Computed values

Crystal & System & Method & Remark & Result \\
\hline
amorphous Ga-Zn oxide (Ga:Zn = 5:1) & Ga atom (neighbours O at 1.82, 1.83, 1.84 and 1.93 Å; nearest metal Ga at 3.05 Å; 2.35 Å from the defect) at an O vacancy (charge +2; the missing O was bonded to 2 Ga and 1 Zn; nearest metals Ga at 1.6 Å, Ga at 2.4 Å, Zn at 2.8 Å, Ga at 3.4 Å and Ga at 3.6 Å) & LAK ΔSCF on r2SCAN geometries & not checked against measurements; a learned potential made the glass; without the cell's charged background, about 0.2 eV higher per unit of positive charge & Ga 2p core-level shift (CLS) from the mean Ga binding energy in the pristine film 0.27 eV \\
amorphous gallium zinc oxide with an atomic Ga:Zn ratio of 2:1 & Ga atom (neighbours O at 1.78, 1.85 and 1.86 Å; H at 1.57 Å; nearest metal Zn at 2.83 Å; 1.57 Å from the defect) at an O vacancy holding two H (charge 0; as two H on metals; the missing O was bonded to 2 Ga and 1 Zn; nearest metals Ga at 1.7 Å, Zn at 1.8 Å, Ga at 2.1 Å, Ga at 3.0 Å and Ga at 3.3 Å) & HSE06 ΔSCF on r2SCAN geometries & not checked against measurements; a learned potential made the glass & Ga 2p core-level shift (CLS) from the mean Ga binding energy in the pristine film -0.76 eV \\
amorphous In-Ga-Zn-O (In:Ga:Zn = 1:3:2) & metal with a share of the trapped electrons at interstitial H (charge -1; with two electrons trapped on metals) & r2SCAN ΔSCF & not checked against measurements; a learned potential made the glass; without the cell's charged background, about 0.2 eV higher per unit of positive charge; some sites include a lasting rearrangement of the glass; most sites are probably less stable than at charge +1 & site-averaged Ga 2p CLS (20 Ga sites, site BE minus mean Ga BE in the defect-free film) -0.45 eV; minimum Ga 2p core-level shift (CLS) across 20 Ga sites, referenced to the mean Ga binding energy in the defect-free film -0.96 eV; ΔBE(Ga 2p) relative to the Ga mean in the defect-free film (max of 20 Ga sites) 0.05 eV; site-averaged Zn 2p CLS (6 Zn sites, site BE minus mean Zn BE in the defect-free film) -0.08 eV; minimum Zn 2p core-level shift (CLS) across 6 Zn sites, referenced to the mean Zn binding energy in the defect-free film -0.41 eV; ΔBE(Zn 2p) relative to the Zn mean in the defect-free film (max of 6 Zn sites) 0.17 eV \\
amorphous indium gallium oxide with an atomic In:Ga ratio of 1:5 & Ga atom (neighbours O at 1.91, 1.96, 1.98 and 2.05 Å; H at 1.58 Å; nearest metal Ga at 2.91 Å; 1.58 Å from the defect) at an O vacancy with one H 2.2 Å away (charge -1; as H on metal; the missing O was bonded to 3 Ga; the metals nearest to the vacant site are Ga at 1.5 Å, Ga at 1.6 Å, Ga at 2.2 Å, In at 3.2 Å and Ga at 3.4 Å) & r2SCAN ΔSCF & not checked against measurements; a learned potential made the glass; metals trap two of the electrons, and in HSE06 such forms are almost never as stable as charge +1; without the cell's charged background, about 0.2 eV higher per unit of positive charge & Ga 2p core-level shift (CLS) from the mean Ga binding energy in the pristine film -0.27 eV \\
amorphous In-Ga oxide (In:Ga = 1:2) & Ga atom (with a share of the trapped electrons; neighbours O at 1.84, 1.95 and 2.05 Å; nearest metal Ga at 2.63 Å; 1.49 Å from the defect) at an O vacancy (charge 0; the missing O was bonded to 3 Ga; nearest metals Ga at 1.5 Å, Ga at 1.5 Å, Ga at 2.4 Å, Ga at 3.0 Å and Ga at 3.0 Å) & HSE06 ΔSCF on r2SCAN geometries & not checked against measurements; a learned potential made the glass & Ga 2p core-level shift (CLS) from the mean Ga binding energy in the pristine film -0.16 eV \\